First-principles data

Q: What does DFT (PBEsol) give for La3Rh2InGa2 in Amm2?
A: The lattice constant a is 4.046 Å, the lattice constant b is 13.19 Å, the lattice constant c is 7.011 Å, the density is 7.782 g/cm³ and the mean distance to the nearest neighbour is 2.794 Å.

Task: estimate the r2SCAN meta-GGA result for rhombohedral Cd7ZnSeTe7 in #160.
Answer: lattice constant a 4.559 Å, lattice constant c 89.56 Å, density 5.638 g/cm³, mean distance to the nearest neighbour 2.768 Å, shortest distance from Zn to its first shell of neighbours 2.651 Å and longest distance from Zn to its first shell of neighbours 2.741 Å